DFT results

Within DFT-PBEsol, a Ta atom occupying an Al lattice site (Ta_Al) in ruthenium monoaluminide (RuAl) (space group Pm-3m) (remark: not checked against measurements) is found to have a formation energy relative to that of Ta's most stable site (extreme Ru-rich limit, where a native defect costs no energy) of 0.00 eV, a formation energy relative to that of Ta's most stable site (extreme Al-rich limit, where a native defect costs no energy) of 0.00 eV and a formation energy relative to that of Ta's most stable site (chemical potentials midway between their two extremes) of 0.00 eV.
Within DFT-PBEsol, Ta on Al's site in NiAl (space group Pm-3m) (remark: not checked against measurements) is found to have a formation energy relative to that of Ta's most stable site (extreme Ni-rich limit, where a native defect costs no energy) of 0.00 eV, a formation energy relative to that of Ta's most stable site (extreme Al-rich limit, where a native defect costs no energy) of 0.00 eV and a formation energy relative to that of Ta's most stable site (chemical potentials midway between their two extremes) of 0.00 eV.
A Ta atom occupying a Co lattice site (Ta_Co) in cobalt monosilicide (CoSi) (space group P2₁3) was studied in DFT-PBEsol (remark: not checked against measurements; it's magnetic in only some functionals), where its formation energy relative to that of Ta's most stable site (extreme Co-rich limit, where a native defect costs no energy) equals 3.69 eV, its formation energy relative to that of Ta's most stable site (extreme Si-rich limit, where a native defect costs no energy) equals 0.00 eV and its formation energy relative to that of Ta's most stable site (chemical potentials midway between their two extremes) equals 1.65 eV.
A Ta atom occupying a Si lattice site (Ta_Si) in cobalt disilicide (CoSi₂) (space group Fm-3m) was studied in RPBE (remark: not checked against measurements), where its formation energy relative to that of Ta's most stable site (extreme Co-rich limit, where a native defect costs no energy) equals 0.00 eV, its formation energy relative to that of Ta's most stable site (extreme Si-rich limit, where a native defect costs no energy) equals 0.39 eV and its formation energy relative to that of Ta's most stable site (chemical potentials midway between their two extremes) equals 0.17 eV.